Computed values

ωB97M-V//ωB97X-D3(BJ) predicts that the gas-phase dissociative electron attachment e⁻ + Cu(acac)(CO) → Cu(CO)⁻ (as loosely held pieces) + acac (acac: acetylacetonato) (remark: not checked against measurements; a ground state's spin is unsure) has a thermochemical threshold energy at 0 K of 3.66 eV.
B2GP-PLYP-D3(BJ)//ωB97X-D3(BJ) predicts that the gas-phase dissociative electron attachment e⁻ + Ni(CO)3(PMe3) → Ni(CO)3⁻ + PMe3 (remark: not checked against measurements; the double hybrid and the other functionals disagree; spin-contaminated) has a thermochemical threshold energy at 0 K of 1.15 eV.
B2GP-PLYP-D3(BJ)//ωB97X-D3(BJ) gives the gas-phase dissociative ionization e⁻ + PhCOOH → C7H5O2 (SMILES [O]C(=O)c1ccccc1) + H⁺ + 2 e⁻ (parent molecule: benzoic acid) (remark: this method's mean absolute error is over its lab check's limit) a thermochemical threshold energy at 0 K of 18.10 eV.
B2GP-PLYP-D3(BJ)//ωB97X-D3(BJ) gives the gas-phase dissociative ionization e⁻ + SiMe3(OAc) → SiMe2(OAc)⁺ + CH3 + 2 e⁻ (remark: not checked against measurements) a thermochemical threshold energy at 0 K of 9.14 eV.